- fluorosilicate glass (SiOF) with 7% F (modelled as Si36F8O68), reaction Si-F + HBr → Si-Br + HF of one molecule with one Si-F bond, mean over 3 typical bonds: r2SCAN on r2SCAN+rVV10 geometries (remark: the same calculation in r2SCAN+rVV10 missed its lab check on reaction energies; the glass is a bond-switching model) ΔE_rxn (vs. free molecule + empty glass, by-product removed to the gas phase, negative = favourable) 0.96 eV
- SiN(CH3)2(ads) → N(CH3)2(ads) + Si(ads) on the Mo(111) surface: rev-vdW-DF2 (remark: not checked against measurements) reaction energy E_rxn, non-interacting separate adsorbates -0.39 eV
- reaction Al(Me-amd)(CH3)* → Al(CH3)* + Me-amd* on Ru(0001), Me-amd: N,N'-dimethylacetamidinate: optB88-vdW//rev-vdW-DF2 (remark: this method puts whole depositions too far uphill) reaction energy E_rxn, non-interacting separate adsorbates 0.15 eV
- H-covered Si(001)-2×1, strained by +1.5% in its plane, reaction C (second layer) + Si (top layer) → C (top layer) + Si (second layer) (direct exchange between the top two layers; the two bonded atoms swap places directly, with no adatom or vacancy to help), in-plane supercell area 2.44 nm²: r2SCAN+rVV10 (remark: not checked against measurements) energy change of the reaction -0.57 eV
- SiHCl3* ⟶ SiHCl2* + Cl* at the Si-terminated (011) facet of IrSi (lattice constants b < a < c): RPBE//rev-vdW-DF2 (remark: not checked against measurements) reaction energy E_rxn, non-interacting separate adsorbates -1.50 eV
- amorphous SiO2 with 1.4 free OH per nm², etch step (*O)3SiF + HF(g) → (*O)2SiF2 + *OH (HF breaking the Si-O back bond), at the Si that starts bonded to F at 1.58, O at 1.63, O at 1.63 and O at 1.65 Å, whose 1.65 Å bond breaks, 1.45 nm² cell: rev-vdW-DF2//r2SCAN+rVV10 (remark: not checked against measurements; one patch of a glass that a learned potential made; one site of one small amorphous model; other bonds change too; the surface is metastable, as it has a lower form) energy change on forming the product from the separated reactants -1.83 eV
- CH3CHCHCH2(ads) → CH2CHCHCH2(ads) + H(ads) on the Ir(111) surface: r2SCAN+rVV10//rev-vdW-DF2 (remark: not checked against measurements) reaction energy E_rxn, non-interacting separate adsorbates -0.29 eV
- the reaction RhO(chd)* → RhO* + chd* on Rh(111), chd: 1,3-cyclohexadiene: r2SCAN+rVV10//rev-vdW-DF2 (remark: this method puts whole depositions too far uphill; the slab's lower magnetic state isn't used) reaction energy E_rxn, non-interacting separate adsorbates 0.21 eV
- CH3NCH2CHN(CH2)CH3* → CH3N(CH2)CHCHNCH3* + H* on Co/Si-terminated CoSi(100): rev-vdW-DF2 (remark: not checked against measurements) reaction energy E_rxn, non-interacting separate adsorbates -0.01 eV
- amorphous Al2O3 with 7.2 OH/nm², reaction O-H* + MoCp2H2 → O-MoH2(C5H5)* + CpH (MoCp2H2 = bis(cyclopentadienyl)dihydridomolybdenum) at a full inhibitor layer of acetic acid (bound by AcOH + OH* → C2H3O2* + H2O; 5.4 per nm²), less one molecule per cell,, in-plane cell area 1.11 nm²: rev-vdW-DF2//r2SCAN+rVV10 (remark: not checked against measurements; one patch of a glass that a learned potential made; the reference layer relaxed to a lower form; the separated products may be too high; the slab has a lower form) overall reaction energy, separated reactants to separated products 1.59 eV
- hydroxylated m-ZrO2(-111) with 4.5 bridging OH/nm², reaction O-[C4H12NSi]* + Hf(NMe2)4 → O-Hf(NMe2)3* + [C4H12NSi]NMe2* (Hf(NMe2)4 = tetrakis(dimethylamido)hafnium) at a full inhibitor layer of bis(dimethylamino)dimethylsilane (bound by SiMe2(NMe2)2 + H* → SiC4H12N* + C2H7N; 2.3 per nm²), less one molecule per cell,, in-plane cell area 1.33 nm²: optB88-vdW//r2SCAN+rVV10 (remark: not checked against measurements) energy of the adsorbed products relative to the separated reactants 0.22 eV
- Al(CH3)Cl2* → Al(CH3)Cl* + Cl* on Al/Ni-terminated NiAl(110): r2SCAN+rVV10//rev-vdW-DF2 (remark: this method puts whole depositions too far uphill) reaction energy E_rxn, non-interacting separate adsorbates 0.16 eV
- elementary step RuO4* + * → RuO3* + O* on RuAl(100) with Al termination: RPBE//rev-vdW-DF2 (remark: this method puts whole depositions too far uphill; the surface itself rearranges) reaction energy E_rxn, non-interacting separate adsorbates -0.36 eV
- elementary step CHCHCHC(C)CH* → CHCHCH* + CHCC* on Ni-terminated δ-phase Ni2Si(100) (b < a < c setting): r2SCAN+rVV10//rev-vdW-DF2 (remark: not checked against measurements) reaction energy E_rxn, non-interacting separate adsorbates 0.11 eV
- CCCCC* dissociation into CCC* and C2* on the Al-terminated θ-CuAl2(001) surface: r2SCAN+rVV10//rev-vdW-DF2 (remark: not checked against measurements; the surface itself rearranges) reaction energy E_rxn, non-interacting separate adsorbates 0.62 eV
- CH2NH2(ads) → CHNH2(ads) + H(ads) on the Ni(111) surface: rev-vdW-DF2 (remark: not checked against measurements) reaction energy E_rxn, non-interacting separate adsorbates -0.01 eV
- Si(100)-(2×1), with one H on each dimer atom, etch step (*Si)2SiCl2 → the surface without it + SiCl2(g) (SiCl2 leaving; once the site has reacted with 1 HCl), 1.18 nm² cell: rev-vdW-DF2//r2SCAN+rVV10 (remark: r2SCAN+rVV10 missed its lab check on desorption) energy of reaction with the products at infinite separation 2.99 eV, reaction energy of the product desorption step 0.41 eV
- amorphous HfO2 with 6.7 OH/nm², reaction O-H* + Hf(NMe2)4 → O-Hf(NMe2)3* + HNMe2 (Hf(NMe2)4 = tetrakis(dimethylamido)hafnium) at a full inhibitor layer of trichloro(propyl)silane (bound by Si(nPr)Cl3 + H* → SiC3H7Cl2* + HCl; 2.5 per nm²), less one molecule per cell,, in-plane cell area 1.19 nm²: ωB97M-V//r2SCAN+rVV10 (remark: not checked against measurements; a surface atom is drawn up, over an unknown barrier; one patch of a glass that a learned potential made) energy of the adsorbed products relative to the separated reactants -1.37 eV, overall reaction energy, separated reactants to separated products -0.47 eV
- O-terminated TiN(111) with 1 ML O on the sites of the next N layer and H on 1/3 of the O atoms, reaction O-H* + butanal → O-(butanal·H)*, in-plane cell area 0.93 nm²: RPBE//r2SCAN+rVV10 (remark: not checked against measurements) ΔE, separated reactants → adsorbed products, annealed surface 0.38 eV
- the reaction BC* → B* + C* on Al-terminated Al3Ti(110): r2SCAN+rVV10//rev-vdW-DF2 (remark: not checked against measurements; the surface itself rearranges) reaction energy E_rxn, non-interacting separate adsorbates 1.75 eV
- the reaction NH3* + I* → NH2* + HI* on Si-terminated NiSi2(111): optB88-vdW//rev-vdW-DF2 (remark: not checked against measurements) reaction energy E_rxn, non-interacting separate adsorbates 1.06 eV
- bare NiSi(010), in the setting Pnma, whose b is the shortest axis, reaction aniline → NHPh* + H* (by N-H scission), 1.13 nm² cell: r2SCAN+rVV10 (remark: not checked against measurements; the slab has a lower form) energy of the adsorbed products relative to the separated reactants -1.41 eV
- amorphous SiOCN with 11% H (modelled as Si40O40N18C10H14), reaction Si-C + HF → Si-F + H-C of one molecule with one Si-C bond, lowest found in a search over such bonds: r2SCAN on r2SCAN+rVV10 geometries (remark: the same calculation in r2SCAN+rVV10 missed its lab check on reaction energies; the glass is a bond-switching model) ΔrE relative to the infinitely separated molecule and glass, negative if exoergic -3.43 eV
- bare Pt(111), reaction [C2H3O2]* + MoCl5 → Cl* + [C2H3O2]MoCl4* at a full inhibitor layer of acetic acid (bound by AcOH → C2H3O2* + ½ H2; 7.2 per nm²), 1.67 nm² cell: rev-vdW-DF2//r2SCAN+rVV10 (remark: not checked against measurements; a product has no bond to the surface, and might desorb) energy of the adsorbed products relative to the separated reactants -1.22 eV
- the reaction MoO(OH)Cl2* → MoO2Cl2* + H* on Si-terminated Mo3Si(110): r2SCAN+rVV10//rev-vdW-DF2 (remark: this method puts whole depositions too far uphill) reaction energy E_rxn, non-interacting separate adsorbates 0.07 eV
- Cu(111) (clean surface), reaction C6H6 → C6H5* + H* (by C-H scission), in-plane cell area 0.88 nm²: r2SCAN+rVV10 (remark: not checked against measurements) energy of the adsorbed products relative to the separated reactants 0.00 eV
- Langmuir–Hinshelwood step HI* + O* → OH* + I* on Al-terminated Al3Ta(110): optB88-vdW//rev-vdW-DF2 (remark: not checked against measurements) reaction energy E_rxn, non-interacting separate adsorbates -1.29 eV
- PtI2* ⟶ PtI* + I* at the Si-terminated (011) facet of PtSi (lattice constants b < a < c): optB88-vdW//rev-vdW-DF2 (remark: this method puts whole depositions too far uphill) reaction energy E_rxn, non-interacting separate adsorbates -0.05 eV
- the reaction AlH(N(CH3)2)* → AlH* + N(CH3)2* on W(110): rev-vdW-DF2 (remark: this method puts whole depositions too far uphill) reaction energy E_rxn, non-interacting separate adsorbates 0.04 eV
- the reaction NH* → H* + N* on Si-terminated C54-TiSi2(111): rev-vdW-DF2 (remark: not checked against measurements) reaction energy E_rxn, non-interacting separate adsorbates -0.17 eV
- amorphous Si3N4 with 4.3×10¹⁴ cm⁻² NH2 and 4.3×10¹⁴ cm⁻² NH, reaction N-H* + MoO2Cl2 → N-MoO2Cl* + HCl at a full inhibitor layer of 1,2-ethanedithiol (bound by ethanedithiol + NH2* → C2H5S2* + NH3; 3.4 per nm²), less one molecule per cell,, in-plane cell area 1.16 nm²: optB88-vdW//r2SCAN+rVV10 (remark: not checked against measurements; its edge-sharing tetrahedra may be unusually reactive; one patch of a glass that a learned potential made; the reference layer relaxed to a lower form; the slab has a lower form) energy of the adsorbed products relative to the separated reactants -0.40 eV, overall reaction energy, separated reactants to separated products 0.00 eV
- SiI2OC(CH3)(CHC(CH3)(O))(ads) → SiIOC(CH3)(CHC(CH3)(O))(ads) + I(ads) on CoSi2(111) (Si-terminated): r2SCAN+rVV10//rev-vdW-DF2 (remark: not checked against measurements) reaction energy E_rxn, non-interacting separate adsorbates -0.35 eV